First-principles data

Task: estimate the transition-state theory on rev-vdW-DF2//r2SCAN+rVV10 (no better than guessing on published processes) result for the initial uptake of RuO4 with no inhibitor on bare Ru(0001) versus β-Si3N4(0001) with 6.0 Cl and 6.0 NH per nm² (precursor at 10 Pa) (remark: this method missed its lab check on sticking probabilities; first steps on ideal surfaces, not a film's selectivity; the limits are for a further step that takes 1 s or no time; this approach missed its lab check on selectivity; uptake on Ru(0001) may be too high; uptake on chlorinated Si3N4 may be too low).
Answer: lower limit of log10 of the uptake rate on Ru(0001) over that on chlorinated Si3N4 (350 °C) 16.4 and upper limit of log10 of the uptake rate on Ru(0001) over that on chlorinated Si3N4 (350 °C) 18.6